Within r2SCAN+U, ZnMnO2 (R-3m) is found to have an atomic volume of 10.3 Å^3/atom.
CaTi5Ag (Cmc21, orthorhombic) was studied in DFT-r2SCAN, where its theoretical density equals 4.61 g/cm^3, its formation energy ΔEcp relative to the most competing phases equals 37 meV per atom, its cohesive energy equals 4.10 eV per atom and its DOS(EF) equals 0.68 per eV per atom.
CdGa2SnAs4 (I-42m, tetragonal) was studied in r2SCAN+rVV10, where its G-modulus equals 34 GPa and its Young's modulus equals 87 GPa.
CoAl2Si (Pnma) was studied in DFT-r2SCAN, where its atomic volume equals 13.5 Å^3/atom.
tantalum dioxide (Fm-3m, cubic) was studied in DFT-r2SCAN, where its magnetization M equals 0.33 Bohr magnetons per atom.
TlCuFe2Se2S2 (P2) was studied in DFT-r2SCAN, where its theoretical density equals 4.94 g/cm^3, its formation energy ΔEcp relative to the most competing phases equals 33 meV per atom and its cohesive energy equals 3.77 eV per atom.
Within r2SCAN+rVV10, Cs8AuTl3In5Ga3 (P63, hexagonal) is found to have a bulk modulus B of 14 GPa.
IrSF (P41, tetragonal) was studied in r2SCAN+rVV10, where its theoretical density equals 9.01 g/cm^3, its formation energy ΔEcp relative to the most competing phases equals 214 meV per atom and its cohesive energy equals 4.64 eV per atom.
MgAl4Sb5 (I-4) was studied in DFT-r2SCAN, where its atomic volume equals 30.2 Å^3/atom.
Within DFT-r2SCAN, bismuth niobate (Cc, monoclinic) is found to have a G-modulus of 19 GPa and a Young's modulus of 48 GPa.
Fe2O(O2)2 (Imm2, orthorhombic) was studied in r2SCAN+U with spin-orbit coupling, where its angle of spin canting equals 0.15 deg and its weak ferromagnetic moment per magnetic atom equals 0.014 μB.
HoGaBr6 (P-1, triclinic) was studied in r2SCAN+rVV10, where its E_f equals -1.51 eV per atom.
The (211) surface of FeRhSb (F-43m) was studied in DFT-r2SCAN, where its surface energy γ equals 1.27 J m⁻².
PtWSe3 (P312, trigonal) was studied in r2SCAN+rVV10, where its atomic volume equals 20.9 Å^3/atom.
Within r2SCAN+rVV10, Cu2Pd3Te4 (P-3m1, trigonal) is found to have a theoretical density of 8.57 g/cm^3, a formation energy ΔEcp relative to the most competing phases of 24 meV per atom, a cohesive energy of 3.77 eV per atom and a DOS(EF) of 0.38 per eV per atom.
V3Rh2 (I4/mmm, tetragonal) was studied in DFT-r2SCAN, where its magnetization M equals 0.00 Bohr magnetons per atom.